compound, case, method, remark, result
amorphous In-Ga-Zn oxide (In:Ga:Zn = 1:1:4), "Zn atom (bonded to 4 O at 1.91 to 2.23 Å), defect-free, quenched sample 4", HSE06 on r2SCAN geometries, such values missed their lab check; a learned potential made the glass, ⁶⁷Zn quadrupole coupling constant (C_Q) 30.4 MHz
amorphous In-Ga-Zn oxide (In:Ga:Zn = 5:1:6), "Zn atom (bonded to 4 O; 3.01 Å from the defect) at an O vacancy holding one H (charge +1; as H on metal; the missing O was bonded to 2 In and 2 Zn; nearest metals Zn at 1.9 Å, In at 2.0 Å, In at 2.2 Å, Zn at 2.4 Å and Zn at 3.0 Å)", r²SCAN, such values missed their lab check; a learned potential made the glass, ⁶⁷Zn quadrupole coupling constant (C_Q) 14.7 MHz; electric field gradient asymmetry parameter 0.76
amorphous ternary oxide containing indium and zinc in a mole ratio of 1 to 2, "Zn atom (bonded to 4 O; 3.55 Å from the defect) at an O vacancy holding one H (charge +1; as H on metal; the missing O was bonded to 2 In and 2 Zn; nearest metals Zn at 2.0 Å, Zn at 2.1 Å, In at 2.1 Å, In at 2.4 Å and Zn at 3.4 Å)", r²SCAN, "such values missed their lab check; a learned potential made the glass; the sign means little, as η is near 1", ⁶⁷Zn quadrupole coupling constant (C_Q) 20.0 MHz; electric field gradient asymmetry parameter 0.93
amorphous ternary oxide containing gallium and zinc in a mole ratio of 1 to 5, "Zn atom (bonded to 4 O; 3.99 Å from the defect) at an O vacancy (charge +2; the missing O was bonded to 4 Zn; nearest metals Zn at 2.3 Å, Zn at 2.7 Å, Zn at 2.8 Å, Zn at 3.4 Å and Zn at 3.7 Å)", r²SCAN, "such values missed their lab check; a learned potential made the glass; the sign means little, as η is near 1", ⁶⁷Zn quadrupole coupling constant (C_Q) 16.9 MHz; electric field gradient asymmetry parameter 0.96
low-density a-InGaZnO4 (ρ = 5.53 g/cm³), "Zn atom (bonded to 4 O at 1.93 to 2.00 Å), defect-free, melt-quenched sample 5", r²SCAN, such values missed their lab check; a learned potential made the glass, ⁶⁷Zn quadrupole coupling constant (C_Q) 20.7 MHz; electric field gradient asymmetry parameter 0.51
"amorphous multicomponent oxide with In, Ga and Zn cations in a mole ratio of 1:1:2", "Zn atom (bonded to 4 O at 1.92 to 2.14 Å), defect-free, melt-quenched sample 2", HSE06 on r2SCAN geometries, such values missed their lab check; a learned potential made the glass, ⁶⁷Zn quadrupole coupling constant (C_Q) 30.1 MHz
amorphous ternary oxide containing indium and zinc in a mole ratio of 1 to 5, "Zn atom (with a share of the trapped electrons; neighbours O at 1.95, 1.99 and 2.02 Å; nearest metal Zn at 2.44 Å; 3.89 Å from the defect) at an O vacancy holding one H (charge -1; as H on metal; the missing O was bonded to 4 Zn; nearest metals Zn at 1.8 Å, Zn at 1.9 Å, Zn at 2.1 Å, Zn at 2.7 Å and Zn at 3.1 Å)", HSE06 on r2SCAN geometries, "such values missed their lab check; a learned potential made the glass; it may ionize in a larger cell; metals trap two of the electrons, and in HSE06 such forms are almost never as stable as charge +1", ⁶⁷Zn quadrupole coupling constant (C_Q) 25.2 MHz; electric field gradient asymmetry parameter 0.29
"amorphous multicomponent oxide with In, Ga and Zn cations in a mole ratio of 2:1:1", "Zn atom (neighbours O at 1.90, 1.95 and 2.02 Å; H at 1.68 Å; nearest metal Zn at 2.63 Å; 1.68 Å from the defect) at interstitial H (charge -1; as H on metal; nearest metals Zn at 1.7 Å, Zn at 1.7 Å, In at 2.5 Å, Ga at 3.0 Å and Zn at 3.2 Å)", r²SCAN, such values missed their lab check; a learned potential made the glass; usually not the lowest form at this charge, ⁶⁷Zn quadrupole coupling constant (C_Q) -23.3 MHz; electric field gradient asymmetry parameter 0.41
"amorphous multicomponent oxide with In, Ga and Zn cations in a mole ratio of 1:3:6", "Zn atom (bonded to 5 O; 2.84 Å from the defect) at interstitial H (charge +1; as a hydroxyl; nearest metals Zn at 2.2 Å, Zn at 2.4 Å, Zn at 2.4 Å, Ga at 2.6 Å and Zn at 2.8 Å)", HSE06 on r2SCAN geometries, such values missed their lab check; a learned potential made the glass; includes a lasting rearrangement of the glass, ⁶⁷Zn quadrupole coupling constant (C_Q) -22.4 MHz
amorphous In-Ga-Zn oxide (In:Ga:Zn = 2:2:1), "Zn atom (bonded to 5 O; 2.91 Å from the defect) at interstitial H (charge -1; as a hydroxyl; nearest metals Ga at 2.3 Å, Ga at 2.8 Å, In at 2.9 Å, Zn at 2.9 Å and In at 3.3 Å)", LAK on r2SCAN geometries, "such values missed their lab check; a learned potential made the glass; metals trap two of the electrons, and in HSE06 such forms are almost never as stable as charge +1; includes a lasting rearrangement of the glass", ⁶⁷Zn quadrupole coupling constant (C_Q) -20.4 MHz
"amorphous multicomponent oxide with In, Ga and Zn cations in a mole ratio of 4:2:3", "Zn atom (bonded to 5 O; to 4 O without the defect; 3.55 Å from the defect) at an O vacancy (charge +2; the missing O was bonded to 2 In, 1 Ga and 1 Zn; nearest metals Zn at 1.8 Å, Ga at 2.5 Å, In at 2.6 Å, In at 2.7 Å and Zn at 3.5 Å)", LAK on r2SCAN geometries, "such values missed their lab check; a learned potential made the glass; the structure isn't a minimum in HSE06; the sign means little, as η is near 1", ⁶⁷Zn quadrupole coupling constant (C_Q) -18.3 MHz
"amorphous multicomponent oxide with In, Ga and Zn cations in a mole ratio of 1:3:2", "Zn atom (bonded to 4 O at 1.95 to 2.07 Å), defect-free, melt-quenched sample 2", r²SCAN, such values missed their lab check; a learned potential made the glass, ⁶⁷Zn quadrupole coupling constant (C_Q) 17.0 MHz; electric field gradient asymmetry parameter 0.36
amorphous ternary oxide containing indium and zinc in a mole ratio of 1 to 1, "Zn atom (bonded to 4 O; 3.42 Å from the defect) at interstitial H (charge +1; as a hydroxyl; nearest metals Zn at 2.5 Å, Zn at 2.5 Å, In at 2.8 Å, In at 2.9 Å and In at 3.1 Å)", LAK on r2SCAN geometries, such values missed their lab check; a learned potential made the glass, ⁶⁷Zn quadrupole coupling constant (C_Q) -16.3 MHz
"amorphous multicomponent oxide with In, Ga and Zn cations in a mole ratio of 5:1:3", "Zn atom (bonded to 5 O; to 4 O without the defect; 2.82 Å from the defect) at interstitial H (charge +1; as a hydroxyl; nearest metals Zn at 2.6 Å, In at 2.8 Å, Zn at 2.8 Å, In at 2.9 Å and Ga at 3.0 Å)", HSE06 on r2SCAN geometries, "such values missed their lab check; a learned potential made the glass; includes a lasting rearrangement of the glass; the sign means little, as η is near 1", ⁶⁷Zn quadrupole coupling constant (C_Q) -23.0 MHz
amorphous In-Zn oxide (In:Zn = 1:3), "Zn atom (bonded to 4 O; 3.19 Å from the defect) at an O vacancy holding two H (charge +2; as one H on metal and a hydroxyl; the missing O was bonded to 1 In and 3 Zn; nearest metals Zn at 1.9 Å, Zn at 1.9 Å, In at 2.4 Å, Zn at 2.5 Å and Zn at 3.0 Å)", LAK on r2SCAN geometries, such values missed their lab check; a learned potential made the glass, ⁶⁷Zn quadrupole coupling constant (C_Q) -24.1 MHz
"amorphous multicomponent oxide with In, Ga and Zn cations in a mole ratio of 3:1:2", "Zn atom (bonded to 4 O; 3.30 Å from the defect) at an O vacancy holding one H (charge +1; as H on metal; the missing O was bonded to 3 In and 1 Zn; nearest metals Zn at 2.0 Å, In at 2.2 Å, In at 2.5 Å, In at 2.5 Å and In at 3.6 Å)", HSE06 on r2SCAN geometries, such values missed their lab check; a learned potential made the glass, ⁶⁷Zn quadrupole coupling constant (C_Q) 19.5 MHz
"amorphous multicomponent oxide with In, Ga and Zn cations in a mole ratio of 2:1:2", "Zn atom (bonded to 4 O at 1.94 to 2.06 Å), defect-free, melt-quenched sample 3", r2SCAN with semicore states, such values missed their lab check; a learned potential made the glass, ⁶⁷Zn quadrupole coupling constant (C_Q) 21.5 MHz
amorphous ternary oxide containing gallium and zinc in a mole ratio of 1 to 1, "Zn atom (bonded to 4 O; 3.71 Å from the defect) at an O vacancy (charge +2; the missing O was bonded to 2 Ga and 2 Zn; nearest metals Ga at 2.5 Å, Zn at 2.6 Å, Zn at 3.0 Å, Ga at 3.1 Å and Zn at 3.1 Å)", HSE06 on r2SCAN geometries, such values missed their lab check; a learned potential made the glass, ⁶⁷Zn quadrupole coupling constant (C_Q) -17.0 MHz
"amorphous multicomponent oxide with In, Ga and Zn cations in a mole ratio of 2:1:3", "Zn atom (bonded to 4 O; 4.00 Å from the defect) at interstitial H (charge -1; as H on metal; nearest metals In at 1.7 Å, Ga at 2.6 Å, Zn at 2.7 Å, Ga at 2.8 Å and Zn at 3.1 Å)", LAK on r2SCAN geometries, such values missed their lab check; a learned potential made the glass; usually not the lowest form at this charge; includes a lasting rearrangement of the glass, ⁶⁷Zn quadrupole coupling constant (C_Q) 6.7 MHz
amorphous In-Ga-Zn oxide (In:Ga:Zn = 10:1:1), "Zn atom (bonded to 4 O; 3.80 Å from the defect) at interstitial H (charge -1; as a hydroxyl; nearest metals In at 2.5 Å, In at 2.6 Å, In at 2.8 Å, In at 2.8 Å and Zn at 3.4 Å)", r²SCAN, "such values missed their lab check; a learned potential made the glass; it may ionize in a larger cell; metals trap two of the electrons, and in HSE06 such forms are almost never as stable as charge +1", ⁶⁷Zn quadrupole coupling constant (C_Q) -24.1 MHz; electric field gradient asymmetry parameter 0.83